First-principles data

Compound  Symmetry  Case  Method  Lattice thermal conductivity [W/(m K)]  Isotopically pure lattice thermal conductivity [W/(m K)]  Lattice thermal conductivity in 100 nm grains [W/(m K)]  Lattice thermal diffusivity [mm²/s]  Isochoric heat capacity [MJ/(m³ K)]  Heat capacity weighted anharmonic linewidth percent of frequency
CoCN2  P63/mmc  at 300 K  r2SCAN meta-GGA  9.8  9.8  7.3  3.6  2.76  2.6